Relaxed structures from a DFT study of the aqueous equilibrium [As(HPO4)(OH)4]⁻ + H3PO4 ⇌ [As(H2PO4)2(OH)4]⁻; ligand, in any protonation state: phosphate

They can include metastable forms and fragments. Learned potentials proposed many of the starting structures.

A dissolved species (1 As, 8 H, 12 O and 2 P atoms, charge -1, singlet), relaxed in B3LYP-D4 in a continuum of water:
23
pbc="F F F"
As -0.434 0.502 -0.983
O -0.41 -1.246 -0.135
P 0.739 -2.062 0.508
O 2.012 -1.874 -0.39
O 0.97 -1.761 1.952
O 0.39 -3.595 0.293
O 1.847 2.55 2.085
P 0.651 1.761 1.722
O 0.781 1.108 0.303
O -0.641 2.677 1.714
O 0.314 0.6 2.729
O -1.812 0.872 0.177
O 1.109 0.012 -1.886
O -0.453 2.149 -1.722
O -1.517 -0.179 -2.263
H 1.839 -1.152 -1.083
H -0.153 -3.989 0.998
H -1.361 2.199 1.22
H 0.597 -0.338 2.446
H -2.601 1.087 -0.349
H 0.836 -0.335 -2.753
H -0.988 2.122 -2.532
H -1.715 -1.106 -2.051

A dissolved species (1 As, 4 H, 10 O and 2 P atoms, charge -1, singlet), relaxed in B3LYP-D4 in a continuum of water:
17
pbc="F F F"
As 1.775 0.582 0.159
O -0.967 -2.075 -0.019
P -0.451 -1.232 1.1
O 1.137 -0.925 0.803
O -1.097 0.11 1.326
O -0.386 -2.122 2.404
O -0.447 1.528 -3.324
P -0.465 0.773 -2.065
O 1.012 0.712 -1.429
O -1.391 1.425 -0.978
O -0.894 -0.719 -2.262
O 3.389 0.598 0.013
O 1.078 1.826 1.143
H -0.112 -1.653 3.213
H -1.413 0.969 -0.082
H -0.955 -1.299 -1.429
H 0.187 1.502 1.427

A dissolved species (1 As, 6 H, 11 O and 2 P atoms, charge -1, singlet), relaxed in B3LYP-D4 in a continuum of water:
20
pbc="F F F"
As -0.556 0.524 0.809
O 2.94 -1.855 1.891
P 2.207 -1.021 0.92
O 0.829 -0.516 1.485
O 1.947 -1.79 -0.417
O 3.046 0.288 0.575
O -2.138 0.003 -2.198
P -1.21 -1.173 -1.631
O -1.208 -0.891 -0.018
O -1.876 -2.48 -1.851
O 0.211 -0.983 -2.099
O -1.933 1.496 0.12
O -1.06 0.671 2.471
O 0.686 1.551 0.096
H 1.269 -1.422 -1.102
H 2.468 1.006 0.235
H -2.169 0.785 -1.6
H -1.854 2.443 0.325
H -1.906 1.156 2.504
H 0.307 2.208 -0.517

A dissolved species (1 As, 8 H, 12 O and 2 P atoms, charge -1, singlet), relaxed in B3LYP-D4 in a continuum of water:
23
pbc="F F F"
As 0.262 -0.354 1.09
O 1.513 -1.026 -0.071
P 1.57 -1.395 -1.598
O 0.126 -1.931 -2.006
O 2.669 -2.352 -1.846
O 1.717 -0.106 -2.456
O -0.682 0.523 -0.247
P -0.568 1.958 -0.929
O 0.023 1.757 -2.305
O -2.09 2.439 -1.068
O 0.108 2.917 0.003
O 0.971 -1.197 2.502
O -0.936 -1.683 0.91
O -1.268 0.509 2.407
O 1.199 1.07 1.567
H 1.003 0.649 -2.389
H 0.616 -2.1 2.547
H -1.926 -0.172 2.632
H -0.87 0.782 3.252
H -0.21 -2.658 -1.454
H 0.884 1.87 1.063
H -1.518 -1.479 0.159
H -2.593 1.98 -1.762

A dissolved species with 12 outer waters (1 As, 32 H, 24 O and 2 P atoms, charge -1, singlet), relaxed in B3LYP-D4 in a continuum of water:
59
pbc="F F F"
As -0.378 -0.616 0.144
O -0.095 -2.024 1.377
P 1.071 -2.915 1.88
O 2.289 -2.68 0.911
O 1.406 -2.646 3.31
O 0.611 -4.405 1.701
O -0.01 2.137 3.49
P -0.098 0.726 3.032
O 0.181 0.587 1.51
O -1.505 0.064 3.304
O 0.965 -0.118 3.841
O -2.059 -0.651 0.889
O 1.402 -0.629 -0.319
O -0.771 0.825 -0.848
O -0.827 -1.787 -1.182
H 2.107 -1.857 0.336
H -0.047 -4.522 0.937
H -1.924 -0.239 2.436
H 1.061 -1.109 3.655
H -2.709 -0.15 0.322
H 1.469 -0.756 -1.299
H -0.6 0.691 -1.811
H -0.91 -2.709 -0.845
O 3.683 2.582 1.204
H 4.507 3.087 1.275
H 3.526 2.459 0.232
O 1.286 3.905 1.791
H 2.172 3.494 1.671
H 0.817 3.3 2.411
O -0.552 0.873 -3.602
H -0.648 1.856 -3.58
H -1.448 0.482 -3.63
O 0.485 3.21 -0.743
H 0.029 2.341 -0.631
H 0.687 3.53 0.172
O 2.959 2.271 -1.409
H 3.389 2.89 -2.018
H 2.05 2.641 -1.259
O -2.748 -0.744 -2.859
H -3.222 -1.431 -3.351
H -2.091 -1.221 -2.294
O -1.191 -4.375 -0.172
H -1.453 -5.134 -0.715
H -2.005 -4.069 0.318
O -3.123 -3.172 1.231
H -4.015 -3.15 0.854
H -2.769 -2.257 1.113
O -3.967 0.43 -0.681
H -3.918 1.393 -0.779
H -3.629 0.067 -1.536
O -0.521 3.615 -3.28
H -0.202 3.637 -2.348
H -1.38 4.062 -3.264
O 3.709 0.261 2.755
H 3.68 1.068 2.196
H 2.818 0.191 3.139
O 1.218 -1.201 -3.024
H 0.487 -1.706 -2.612
H 0.754 -0.399 -3.348
